post-perovskite magnesium metagermanate (Cmcm), C substitutional on O (CO) (4-fold site), 1 of 30 replaced by DFT (LDA) => net spin magnetic moment per cell 1.999 μB, maximum local spin moment 0.766 μB
Hf3GeN2 (P63/mmc), neutral Hf self-interstitial (Hf_i), 48-atom supercell, elemental reference states by MACE-MPA-0 (machine-learned potential) => formation enthalpy 2.18 eV
Cu3NiAl4 (P4/mmm) by MACE-MPA-0 (machine-learned potential) => bulk modulus B 135 GPa
In7N6As (P1), S substitutional on N (SN) (site 3 of 6), 1 of 12 replaced by hybrid DFT (HSE06) => substitutional energy -0.86 eV